Crystal  Symmetry  Method  Result
Ca-Zn compound Ca<sub>3</sub>Zn  Cmcm  r2SCAN  density of states within about 0.4 eV of the Fermi energy 0.976 states/eV per atom
Ti<sub>2</sub>Hf<sub>4</sub>SiGe<sub>3</sub>  Cm  r2SCAN  density of states within about 0.4 eV of the Fermi energy 0.587 states/eV per atom; excess enthalpy over a mechanical mixture of C2/m Hf<sub>2</sub>TiSi<sub>2</sub> and C2/m Hf<sub>2</sub>TiGe<sub>2</sub> -12.82 meV per atom